Simulation summary

formula	symmetry	system	method	remark	result
anatase TiO<sub>2</sub>	-	Nb-vacancy pair (Nb<sub>Ti</sub>–V<sub>Ti</sub>)	HSE06	the host may rearrange around Nb_Ti–v_Ti(+2); the host may rearrange around v_Ti(0)	association energy for Nb<sub>Ti</sub><sup>•</sup> + V<sub>Ti</sub><sup>×</sup> + h⁺ ⇌ (Nb<sub>Ti</sub>-V<sub>Ti</sub>)<sup>••</sup> (positive if bound) 0.71 eV
SrGa<sub>2</sub>Sb<sub>2</sub>O<sub>7</sub>	R32	(0001) face, outermost layer half a plane of O, subsurface Sb	r2SCAN	-	γ<sub>surf</sub> 0.75 J/m^2